HfTaS2Se2 (Cm), sheet, 1 layer | rev-vdW-DF2 (remark: doubtful) | WF: 5.48 eV